First-principles data

We ran rev-vdW-DF2 on an ordered monolayer of the thiol C11H24S (R-SH → RS* + ½ H2, R = undecyl) on adsorbate-free Pt(111) surface (grafting density 3.75 molecules/nm², 1 per simulation cell) (remark: this kind of calculation missed its lab check) and found that its d_SAM (top uncoated-surface atom to top adsorbate atom, excl. H) is 11.5 Å.